Simulation summary

According to r2SCAN+rVV10, the etch step (*Si)GeH2Cl + H2O(g) → *SiH + GeH2Cl(OH)(g) (H2O breaking the last Ge-Si back bond) on Si(111) surface with each topmost Si atom bonded to one H atom (cell area 1.15 nm²) (remark: its k-points omit Γ, so the gap may be too wide) has a vacuum-referenced energy of the slab's lowest unoccupied state after reaction and desorption of any volatile product of -3.62 eV. At the r2SCAN+rVV10 level, the etch step (*Ge)GeH2(OH) → *GeH + GeH(OH)(g) (GeH(OH) leaving) on Ge(111) surface with each topmost Ge atom bonded to one H atom (cell area 1.25 nm²) (remark: its k-points omit Γ, so the gap may be too wide) shows a vacuum-referenced energy of the slab's lowest unoccupied state after reaction and desorption of any volatile product of -3.20 eV. According to HSE06-D3(BJ)//r2SCAN+rVV10, the reaction O-H* + Al(OiPr)3 → O-Al(OiPr)2* + iPrOH (first ligand exchange) on hydroxylated α-cristobalite SiO₂(101) (single silanols, 4.9 OH/nm²) (cell area 1.63 nm²) has an E_LUMO − E_vac of the slab after reaction, with any gaseous byproduct removed of -1.12 eV.